Simulation summary

Crystal	Space group	Case	Functional	Result
Mo2Cr3Fe	R-3m	-	MS2	density of states within about 0.4 eV of the Fermi energy 1.202 states/eV per atom
Al8Zr3Y	P3m1	Zr(Al) (q = 0) center (site 1 of 4), 36 atoms/cell	HSE06	density of states within about 0.4 eV of the Fermi energy 0.348 states/eV per atom
TaZr3Ca4N8	R-3m	O(N) center (next to 3 Ca and 3 Zr), on 1 of 16 sublattice sites	PBEsol	density of states within about 0.4 eV of the Fermi energy 0.165 states/eV per atom
Cu4Ti3	I4/mmm	Pb(Ti) center (10-fold site), on 1 of 15 sublattice sites	PBEsol	density of states within about 0.4 eV of the Fermi energy 0.498 states/eV per atom; total spin moment per cell 0.000 Bohr magnetons; largest atomic spin magnetic moment 0.000 Bohr magnetons
A15 Cr	-	Lu(Cr) center (14-fold site), with 12.5% lutetium	PBEsol	density of states within about 0.4 eV of the Fermi energy 1.128 states/eV per atom
AlCuAu2Te4	I-42m	Zn(Cu) center, on 1 of 4 sublattice sites	PBEsol	density of states within about 0.4 eV of the Fermi energy 0.466 states/eV per atom
Ga3InBa2Ge4	P-4m2	Cd(In) center, on 1 of 4 sublattice sites	SOGGA	density of states within about 0.4 eV of the Fermi energy 0.355 states/eV per atom
Ta5Co	P2/m	-	TM	density of states within about 0.4 eV of the Fermi energy 0.792 states/eV per atom; spin polarisation near the Fermi level 1.50 %; largest atomic spin magnetic moment 1.081 Bohr magnetons
In4Ag2PdBa	R-3m	Fe(Pd) center, on 1 of 4 sublattice sites	r2SCAN+rVV10	density of states within about 0.4 eV of the Fermi energy 0.388 states/eV per atom; spin polarisation near the Fermi level -1.49 %; largest atomic spin magnetic moment 2.705 Bohr magnetons
NbTa4VC6	P3m1	Mn(V) center, on 1 of 4 sublattice sites	PBEsol	density of states within about 0.4 eV of the Fermi energy 0.371 states/eV per atom; spin polarisation near the Fermi level 6.05 %; total spin moment per cell 2.475 Bohr magnetons; largest atomic spin magnetic moment 1.919 Bohr magnetons
Sc5O2	P-1	Mo(Sc) center (site 3 of 3), on 1 of 20 sublattice sites	HSE06	density of states within about 0.4 eV of the Fermi energy 0.561 states/eV per atom
In4Ni2LuY	Amm2	-	SOGGA	density of states within about 0.4 eV of the Fermi energy 0.449 states/eV per atom; ΔE_mix vs. Cmcm YNiIn2 and Cmcm LuNiIn2 0.139 meV/atom